DFT results

We ran RPBE//rev-vdW-DF2 on the surface reaction MoOBr₃_ads → MoOBr₂_ads + Br_ads on Mo(110) with 8.9 × 10¹⁴ cm⁻² of preadsorbed C (slab cell with a surface area of 1.12 nm²) (remark: this method puts whole depositions too far uphill; the surface itself rearranges; an adsorbed state may be short-lived; the layer rearranges into a higher form than its reference, and a lower one may exist; the layer rearranges into a lower form than its reference; the layer has a lower arrangement that the search missed; may include a further rebuilding of the surface) and found that its energy change of the surface reaction, each species adsorbed on its own is -1.59 eV.
We ran r²SCAN+rVV10 on the reaction AlMe2(OiPr) → AlMe(OiPr)* + Me* (AlMe2(OiPr) = isopropoxodimethylaluminium) at a full inhibitor layer of (dimethylamino)trimethylsilane (bound by SiMe3(NMe2) → SiC5H14N* + ½ H2; 1.9 per nm²), less one molecule per cell, on Ru(0001) (clean surface) (in-plane cell area 1.57 nm²) (remark: not checked against measurements) and found that its reaction energy from the separated reactants to the adsorbed products is -2.93 eV.